1. Si (#227), under uniaxial tension along [221], all other stress components relaxed: DFT-r2SCAN smallest Christoffel matrix eigenvalue ρv² over all directions at 20% tensile strain 5.7 GPa
2. AlN (#186), B4 structure, fully relaxed (pure) shear in the (11-20)[0001] system: DFT-r2SCAN (remark: past the first instability in r2SCAN) minimum acoustic wave modulus ρv_min² (28% shear strain) -21.2 GPa
3. TiN (#225), under uniaxial tension along [211], all other stress components relaxed: DFT-r2SCAN smallest Christoffel matrix eigenvalue ρv² over all directions at 12.5% tensile strain 51.0 GPa
4. Al (#225), under (110)[1-10] shear, all other stress components relaxed: DFT-r2SCAN minimum acoustic wave modulus ρv_min² (14% shear strain) 20.0 GPa, minimum acoustic wave modulus ρv_min² (17.5% shear strain) 12.7 GPa
5. CoSi2 (#225), fluorite-type structure, under a constant hydrostatic pressure of 4 GPa, in shear on (001) along [110], other stresses relaxed, stress and strain counted from the hydrostatic state: DFT-r2SCAN (remark: past the first instability in r2SCAN) minimum acoustic wave modulus ρv_min² (14% shear strain) 0.0 GPa
6. Rh (Fm-3m), in biaxial tension in (111), equal strains in the plane, free along its normal: DFT-r2SCAN (remark: run without spin, though a magnetic state lies lower at the highest stress) lowest Christoffel eigenvalue ρv² over all propagation directions (8% biaxial strain) 44.7 GPa
7. GaAs (F-43m), in tension along [211], other stresses relaxed: DFT-r2SCAN smallest Christoffel matrix eigenvalue ρv² over all directions at 15% tensile strain 14.5 GPa
8. AlNi (#221), under (112)[-1-11] shear, all other stress components relaxed: DFT-r2SCAN minimum acoustic wave modulus ρv_min² (35% shear strain) 15.9 GPa
9. Ge (#227), (110) biaxial tension, equal in-plane strains, zero out-of-plane normal stress: DFT-r2SCAN lowest Christoffel eigenvalue ρv² over all propagation directions (14% biaxial strain) 15.3 GPa
10. Al2O3 (R-3c), corundum-type structure, in shear on (0001) along [1-100], other stresses relaxed: DFT-r2SCAN minimum acoustic wave modulus ρv_min² (17.5% shear strain) 2.2 GPa
11. Ir (#225), uniaxial tension along [100] superimposed on a constant hydrostatic pressure of 8 GPa, other stress components relaxed, stress and strain relative to the hydrostatic state: DFT-r2SCAN (remark: past the first instability in r2SCAN) smallest Christoffel matrix eigenvalue ρv² over all directions at 12.5% tensile strain 102.4 GPa, smallest Christoffel matrix eigenvalue ρv² over all directions at 20% tensile strain 13.3 GPa
12. WSi2 (#139), C11b, uniaxial strain ⊥ (100), transverse lattice vectors fixed: DFT-r2SCAN smallest Christoffel matrix eigenvalue ρv² over all directions at 12% tensile strain 104.0 GPa, smallest Christoffel matrix eigenvalue ρv² over all directions at 15% tensile strain 78.9 GPa